Simulation summary

Crystal  System  Theory  Remark  Harmonic wavenumber [cm-1]  Harmonic wavenumber with D in place of H [cm-1]
SiO2(101) (α-cristobalite, 4.9 single silanols/nm²)  band of the O-H stretch of weakly hydrogen-bonded OH bonded to Hf (one mode per cell) at the reacting site before the step O-Hf(C5H5)(OH)2* + H2O → O-Hf(OH)3* + CpH (earlier: HfCp(NMe2)3 binds at O-H and loses NMe2 as HNMe2, then H2O replaces the grafted group's NMe2 with OH, releasing HNMe2 (twice)), 1.6 nm² supercell  r2SCAN+rVV10  such values missed their lab check in r2SCAN+rVV10  3707  2698